DFT results

Q: What does r2SCAN give for a gallium-for-nitrogen substitution in Ta₄N₅ (space group I4/m, No. 87) (energetically preferred site among the inequivalent ones) (remark: not checked against measurements)?
A: The heat of solution of gallium (references: bulk Ga, N₂) is 4.83 eV.

Task: estimate the optB86b-vdW on r2SCAN geometries result for V on Al's site in Ti2AlC (space group P63/mmc) (remark: not checked against measurements).
Answer: defect formation energy of dissolved V, chemical potentials fixed by bulk V and bulk Al 2.10 eV

Task: estimate the r2SCAN result for Bi on Si's site in NiSi2 (space group Fm-3m) (remark: not checked against measurements).
Answer: defect formation energy of dissolved Bi, chemical potentials fixed by bulk Bi and bulk Si 3.23 eV

Task: estimate the PBEsol on r2SCAN geometries result for interstitial Mo in densified vitreous SiO₂ (q = +2, midgap Fermi level, mean over the most stable site in each supercell) (remark: not checked against measurements; the glass is a bond-switching model).
Answer: solution energy relative to bulk Mo 5.50 eV and solution energy relative to an isolated Mo atom -1.61 eV

Q: What does r2SCAN+rVV10 give for one Ar atom in a-CaMgSi₂O₆ (lowest-energy solute site in one amorphous cell, centred 2.42 Å from the nearest atom of the solute-free host, minimum solute–host separation r(Ar–O) = 2.70 Å) (remark: not checked against measurements; a learned potential made the glass)?
A: The ΔE_sol (free gas → dissolved state, negative if exothermic) is 0.65 eV and the vibrational zero-point contribution to the solution energy E_sol is 0.03 eV.

Q: What does optB86b-vdW on r2SCAN geometries give for an indium-for-niobium substitution in Nb₄N₃ (space group I4/mmm, No. 139) (lowest-energy inequivalent site, rich limits bounded by the elemental phases or spontaneous vacancy formation, competing compounds not considered) (remark: not checked against measurements)?
A: The solution energy of In under Nb-rich conditions, relative to bulk In is 3.64 eV and the solution energy of In under N-rich conditions, relative to bulk In is 1.63 eV.

Task: estimate the r2SCAN+rVV10 on rescaled r2SCAN geometries result for the carbon interstitial in tantalum diboride (space group P6/mmm, No. 191) (preferred site, C from CH₄ with H₂ evolution) (remark: not checked against measurements; the real crystal is probably full of vacancies, unlike this ideal one).
Answer: energy of solution ΔE_sol (ZPE not included) 6.90 eV and solution energy including r2SCAN zero-point energy 6.38 eV

Q: What does RPBE on r2SCAN geometries give for K on V's site in V2N (space group P-31m) (rich limits set by the pure elements or spontaneous vacancies, ignoring other compounds) (remark: not checked against measurements)?
A: The solution energy of K under V-rich conditions, relative to bulk K is 7.15 eV and the solution energy of K under N-rich conditions, relative to bulk K is 5.87 eV.

Task: estimate the r2SCAN result for the niobium interstitial in titanium disilicide (space group Cmcm, No. 63) (remark: not checked against measurements; it pushes an atom of Ti off its site).
Answer: solution energy of Nb relative to bulk Nb 4.39 eV

Task: estimate the PBEsol on r2SCAN geometries result for tin interstitial in amorphous NbN (seeded in the largest open-volume sites and relaxed, site-averaged) (remark: not checked against measurements; a learned potential made the glass; an estimate, as the glass settled further at some sites; the glass settled further at some sites).
Answer: solution energy relative to bulk Sn 1.54 eV

Q: What does optB86b-vdW on r2SCAN geometries give for the germanium interstitial in TiTaN₂ (space group I4₁/amd, No. 141) (ordered alloy) (remark: not checked against measurements; it pushes an atom of N off its site)?
A: The solution energy of Ge relative to bulk Ge is 9.27 eV.

Task: estimate the optB86b-vdW on r2SCAN geometries result for La on Zr's site in ZrN (space group Fm-3m) (remark: not checked against measurements).
Answer: defect formation energy of dissolved La, chemical potentials fixed by bulk La and bulk Zr 2.05 eV

Task: estimate the optB86b-vdW on r2SCAN geometries result for a calcium-for-titanium substitution in titanium monosilicide (space group Pnma, No. 62) (element-rich limits at μ_i = μ_i(pure element) or where a vacancy formation energy reaches zero, other compounds neglected) (remark: not checked against measurements).
Answer: solution energy of Ca under Ti-rich conditions, relative to bulk Ca 2.16 eV and solution energy of Ca under Si-rich conditions, relative to bulk Ca 0.62 eV

Task: estimate the r2SCAN result for an extra Ir atom in amorphous SiOₓ with x = 1.75 (q = +1, midgap Fermi level, mean over the most stable site in each supercell) (remark: not checked against measurements; the glass is a bond-switching model).
Answer: solution energy relative to bulk Ir 3.13 eV and solution energy relative to an isolated Ir atom -3.98 eV

Q: What does HSE06 on r2SCAN geometries give for rhodium interstitial in amorphous Al₂SiO₅ (q = +2, midgap Fermi level, mean over the most stable site in each supercell) (remark: not checked against measurements; a learned potential made the glass)?
A: The solution energy relative to an isolated Rh atom is -1.58 eV.

Q: What does PBEsol on r2SCAN geometries give for sodium interstitial in amorphous W₅₀Si₂₀N₃₀ (seeded in the largest open-volume sites and relaxed, site-averaged) (remark: not checked against measurements; a learned potential made the glass; the glass settled further at some sites)?
A: The solution energy relative to bulk Na is 0.54 eV.

Q: What does DD-PBE0 on r2SCAN geometries give for Zn_i in a-SiBCN:H (8% H) (q = +2, midgap Fermi level, mean over the most stable site in each supercell) (remark: not checked against measurements; the glass is a bond-switching model; charge or spin leaves the guest in some cells; the guest binds to a flaw of the glass in some cells; the glass settled further in some cells)?
A: The solution energy relative to an isolated Zn atom is -0.38 eV.

Task: estimate the r2SCAN+rVV10 result for one H2O molecule in amorphous Na2Si2O5 (at one cell's lowest site, centred 2.28 Å from the nearest atom of the undisturbed glass, closest contact H to O 1.58 Å) (remark: not checked against measurements; a learned potential made the glass; bonds of the glass change; for the intact gas, which may also react with the glass).
Answer: ΔE_sol (free gas → dissolved state, negative if exothermic) -1.21 eV and vibrational zero-point contribution to the solution energy E_sol 0.12 eV

Task: estimate the PBEsol on r2SCAN geometries result for an extra Ag atom in organosilicate glass (SiCOH) with one methyl group to each Si (charge +2, Fermi level at mid-gap, mean over cells' lowest sites) (remark: not checked against measurements; the glass is a bond-switching model; charge or spin leaves the guest in some cells).
Answer: solution energy relative to bulk Ag 6.31 eV and solution energy relative to an isolated Ag atom 3.22 eV

Q: What does r2SCAN+rVV10 on rescaled r2SCAN geometries give for F trapped at a vacancy in Au (space group Fm-3m) (F next to 12 Au, including the vacancy's formation, F taken from F2 gas) (remark: not checked against measurements)?
A: The energy of solution ΔE_sol (ZPE not included) is -1.13 eV.

Q: What does RPBE on r2SCAN geometries give for In on Ti's site in RuTi (space group Pm-3m) (remark: not checked against measurements)?
A: The defect formation energy of dissolved In, chemical potentials fixed by bulk In and bulk Ti is 1.38 eV.

Task: estimate the PBEsol on r2SCAN geometries result for a zinc-for-carbon substitution in hafnium carbide (space group Fm3̄m, No. 225) (element-rich limits at μ_i = μ_i(pure element) or where a vacancy formation energy reaches zero, other compounds neglected) (remark: not checked against measurements).
Answer: solution energy of Zn under Hf-rich conditions, relative to bulk Zn 2.37 eV and solution energy of Zn under C-rich conditions, relative to bulk Zn 3.58 eV

Task: estimate the DD-PBE0 on r2SCAN geometries result for an interstitial Ag atom in organosilicate glass (SiCOH) with 25% CH₂ bridges (charge state 0, averaged over the lowest-energy site in each cell) (remark: not checked against measurements; the glass is a bond-switching model).
Answer: solution energy relative to an isolated Ag atom 0.07 eV

Q: What does RPBE on r2SCAN geometries give for La on Ti's site in Ti (space group P63/mmc) (remark: not checked against measurements)?
A: The solution energy of La relative to bulk La is 1.69 eV.

Q: What does r2SCAN give for the titanium interstitial in niobium carbide (space group Fm3̄m, No. 225) (remark: not checked against measurements)?
A: The solution energy of Ti relative to bulk Ti is 7.30 eV.

Q: What does r2SCAN+rVV10 on rescaled r2SCAN geometries give for the phosphorus interstitial in niobium trialuminide (space group I4/mmm, No. 139) (most stable interstitial site, P with 5 Al + 3 Nb neighbours, Al host atoms relaxed away from ideal sites, relative to gas-phase P2) (remark: not checked against measurements)?
A: The energy of solution ΔE_sol (ZPE not included) is 3.03 eV and the solution energy including r2SCAN zero-point energy is 3.07 eV.

Task: estimate the PBEsol on r2SCAN geometries result for a platinum-for-aluminum substitution in Ru₂Al₃ (space group I4/mmm, No. 139) (energetically preferred site among the inequivalent ones) (remark: not checked against measurements).
Answer: defect formation energy of dissolved Pt, chemical potentials fixed by bulk Pt and bulk Al 1.37 eV

Q: What does r2SCAN give for a germanium-for-carbon substitution in ditungsten carbide (space group P3̄1m, No. 162) (lowest-energy inequivalent site, rich limits bounded by the elemental phases or spontaneous vacancy formation, competing compounds not considered) (remark: not checked against measurements)?
A: The solution energy of Ge under W-rich conditions, relative to bulk Ge is 4.58 eV and the solution energy of Ge under C-rich conditions, relative to bulk Ge is 4.66 eV.

Q: What does r2SCAN give for La_i in Si-rich a-SiN:H with 13 at.% H (q = +3, midgap Fermi level, mean over the most stable site in each supercell) (remark: not checked against measurements; the glass is a bond-switching model)?
A: The solution energy relative to bulk La is 0.74 eV and the solution energy relative to an isolated La atom is -3.19 eV.

Q: What does optB86b-vdW on r2SCAN geometries give for a substitutional antimony impurity in zirconium (space group P6₃/mmc, No. 194) (remark: not checked against measurements)?
A: The solution energy of Sb relative to bulk Sb is -1.47 eV.

Task: estimate the PBEsol on rescaled r2SCAN geometries result for the bound vacancy–argon pair in palladium (space group Fm3̄m, No. 225) (Ar adjacent to 12 Pd, incl. vacancy formation, μ_Ar from Ar(g)) (remark: not checked against measurements; run without spin, though r2SCAN would give the crystal moments).
Answer: energy of solution ΔE_sol (ZPE not included) 4.85 eV and solution energy including r2SCAN zero-point energy 4.89 eV

Task: estimate the PBEsol on rescaled r2SCAN geometries result for the bound vacancy–fluorine pair in niobium (space group Im3̄m, No. 229) (vacancy creation plus F insertion from a F₂ gas reservoir, F–Nb coordination number 5) (remark: not checked against measurements).
Answer: energy of solution ΔE_sol (ZPE not included) -0.65 eV and solution energy including r2SCAN zero-point energy -0.64 eV